DFT results

C on B's site next to interstitial H in BN in F-43m (charge 0, C3v symmetry, local vibrational mode: the 2nd highest of 2, a bend or wag of H across its bonds to C and N, 2-fold degenerate) was studied in r²SCAN, where its ν_harm equals 1587 1/cm, its harmonic vibrational frequency ω calculated with the smaller number of displacements used for comparing DFT functionals equals 1592 1/cm and its harmonic frequency with ¹³C substituted for ¹²C at the defect C atom equals 1586 1/cm.

The band of the C-C stretch of CH3 bonded to C (mixed with the C-C stretch of CH bonded to two C and Ru; the higher in wavenumber of 2 such; one mode per cell) at the reacting site after the step O-H* + Ru(EtCp)(dmpd) → O-Ru(dmpd)* + EtCpH (dmpd = 2,4-dimethylpentadienyl) on α-cristobalite SiO2(101) with 4.9 single silanols per nm² (1.6 nm² cell) was studied in PBEsol (remark: such values missed their lab check in r2SCAN+rVV10; the product may have lower forms), where its ν̃_harm equals 1275 1/cm.

F_O-B_Be in wurtzite beryllium monoxide in P6₃mc (charge 0, C1 symmetry, local vibrational mode: the only one) was studied in r²SCAN (remark: its lab check passed, but had no case like this; may lie within the host's longitudinal optical band), where its ν_harm equals 1110 1/cm and its harmonic vibrational frequency with the defect's ¹¹B replaced by ¹⁰B equals 1138 1/cm.

Within rev-vdW-DF2, the band of the antisymmetric Hf-O stretch of O bonded to Hf and three La (mixed with the antisymmetric La-O stretch of O bonded to Hf and three La; one mode per cell) at the reacting site after the step O-H* + O-HfCl3* → (O)2HfCl2* + HCl (earlier: HfCl4 binds at O-H and loses Cl as HCl) on hydroxylated hexagonal La2O3(0001), with 10.0 OH per nm² (1.2 nm² cell) (remark: such values missed their lab check in r2SCAN+rVV10; one of several forms of this termination; the product may have lower forms; less sure, as it couples to atoms that were held) is found to have a ν̃_harm of 515 1/cm.

P_In-Mg_In in zinc-blende indium monophosphide in F4̄3m (charge +1, Cs symmetry, local vibrational mode: the 3rd highest of 12 found about its light atoms) was studied in r²SCAN (remark: further local modes may be missing), where its ν_harm equals 377 1/cm, its harmonic frequency calculated in the 64-atom host supercell with one k-point equals 377 1/cm and its harmonic vibrational wavenumber after ²⁴Mg → ²⁶Mg substitution of the defect Mg atom equals 371 1/cm.

The band of the wag of CH2 bonded to C and two Mo (mixed with the wag of CH2 bonded to C and three Mo; one mode per cell) at the reacting site after the step Et* → CH2=CH2* + H* (earlier: Et is adsorbed alone) on clean Mo(110) surface (simulation cell of 1.1 nm²) was studied in rev-vdW-DF2 (remark: such values missed their lab check in r2SCAN+rVV10; the product may have lower forms), where its ν̃_harm equals 1010 1/cm.

The band of the Si-O stretch of OH bonded to Si (mixed with the Si-O stretch of O bonded to Ga and Si; one mode per cell) at the reacting site after the step O-Si(SiCl3)Cl2* + H2O → O-Si(SiCl3)Cl(OH)* + HCl (earlier: Si2Cl6 binds at O-H and loses Cl as HCl; SiCl3 = trichlorosilyl) on OH-terminated amorphous InGaZnO₄ (6.9 OH nm⁻²) (simulation cell of 1.2 nm²) was studied in PBEsol (remark: such values missed their lab check in r2SCAN+rVV10; one small patch, and a learned potential made the glass; another conformer than in r2SCAN+rVV10; the product may have lower forms), where its ν̃_harm equals 923 1/cm.

Si_Ge-Si_Ge in α-quartz germanium(IV) oxide in P3₁21 (charge 0, C1 symmetry, local vibrational mode: the 9th highest of 16, in a phonon gap) was studied in r²SCAN (remark: its lab check passed, but had no case like this), where its ν_harm equals 665 1/cm, its ω_harm (both defect Si atoms as ³⁰Si instead of ²⁸Si) equals 656 1/cm and its harmonic vibrational frequency with ¹⁸O substituted for ¹⁶O at an O site 1.63 Å from the defect Si atom equals 657 1/cm.